First-principles data

ScPd2In2 (P-3m1)
functional: DFT-r2SCAN
modulus of rigidity: 44 GPa
tensile modulus: 117 GPa

MgTi3N4 (Pm-3m)
functional: r2SCAN+rVV10
modulus of rigidity: 211 GPa
tensile modulus: 504 GPa

Sr8Mn4Ge7SiO4S24 (Cm)
functional: DFT-r2SCAN
modulus of rigidity: 20 GPa
tensile modulus: 53 GPa

Mn3Zn5 (Cmmm)
functional: r2SCAN+rVV10
modulus of rigidity: 45 GPa
tensile modulus: 117 GPa